First-principles data

At the MACE-MPA-0 (machine-learned potential) level, NaGa2 in I4/mmm (remark: doubtful: it relaxed to a cell whose proportions differ from the given one's by over 8%) shows a volume of 21.0 Å³ per atom.